compound & symmetry & system & functional & remark & result \\
\hline
clean Ru(0001) & - & reaction Mo(NMe2)4 → Mo(NMe2)3* + NMe2* (Mo(NMe2)4 = tetrakis(dimethylamido)molybdenum), surface cell area 1.01 nm² & RPBE//r²SCAN+rVV10 & r2SCAN+rVV10 missed its lab check on barriers; a structure isn't fully relaxed; crowded by its periodic images; the path was followed in a higher electronic state & surface reaction barrier starting from the adsorbed state 0.38 eV; transition-state level, with the zero of energy at the separated reactants 0.41 eV \\
InGaZnO4 with an amorphous structure & - & Zn atom (bonded to 4 O; to 5 O without the defect; 2.45 Å from the defect) at an O vacancy (charge +2; the missing O was bonded to 3 In and 1 Zn; nearest metals In at 2.2 Å, In at 2.4 Å, Zn at 2.5 Å, In at 2.5 Å and Zn at 3.1 Å) & HSE06 on r²SCAN geometries & such values missed their lab check; a learned potential made the glass & ⁶⁷Zn C_Q 22.0 MHz \\
diamond cubic Si & Fd-3m & Pd on Si's site, charge -1, spin 1/2, about C1 symmetry, nucleus: Pd with 4 Si at 2.31 to 2.36 Å, part of the defect and with the most spin & PBEsol on HSE06 geometries & transition-metal guests' couplings missed their lab check; not the lowest state that a search found; the ground state is unsure; the orbital term is left out, and may be large & ¹⁰⁵Pd axial hyperfine constant b (with A∥ = a + 2b) -13.8 MHz \\
amorphous HfO2 with 6.7 OH per nm² & - & (cyclopentadienyl)tris(dimethylamido)hafnium adsorbed on a full inhibitor layer of acetylacetone (enol) (bound by Hacac + OH* → C5H7O2* + H2O; 3.3 per nm²), less one molecule per cell,, 1.19 nm² cell & optB88-vdW//r²SCAN+rVV10 & not checked against measurements; one patch of a glass that a learned potential made & molecular ΔE_ads (negative for binding) -0.97 eV \\
amorphous SiO2 with 4.1 OH/nm² & - & reaction O-H* + Hf(NEtMe)4 → O-Hf(NEtMe)3* + HNEtMe (first ligand exchange), 1.45 nm² supercell & r²SCAN+rVV10 & one patch of a glass that a learned potential made & difference in zero-point energy between the transition state and the adsorbed state -0.06 eV; zero-point energy correction to the transition-state energy relative to the separated reactants -0.03 eV; zero-point correction to E_ads before reaction 0.03 eV; ΔZPE of reaction (separated reactants → separated products) 0.05 eV \\
MoO(acac)2(OH) adsorbed on Mo(110) & - & acac: acetylacetonate & RPBE//rev-vdW-DF2 & the same calculation in rev-vdW-DF2 missed its lab check; some starts fell apart, so it may be short-lived & formation energy relative to Mo(s), CH4(g), H2O(g) and H2(g) 10.09 eV \\
two-atom system of uncharged Li and Os in free space & - & zero of energy at infinitely separated atoms, lowest electronic state obtained & scalar-relativistic LDA & not checked against measurements; lacks spin-orbit coupling, which matters here & interaction energy at a separation of 0.7 Å 119.0 eV; interaction energy at a separation of 0.8 Å 70.73 eV; interaction energy at a separation of 0.9 Å 42.15 eV; interaction energy at a separation of 1 Å 25.08 eV; interaction energy at a separation of 1.1 Å 14.95 eV; interaction energy at a separation of 1.2 Å 9.024 eV \\
the reaction Si(CH3)2(OC(CH3)(CHC(CH3)(O)))* → Si(CH3)(OC(CH3)(CHC(CH3)(O)))* + CH3* on Co(0001) & - & - & RPBE//rev-vdW-DF2 & - & activation energy from the adsorbed reactant 0.80 eV \\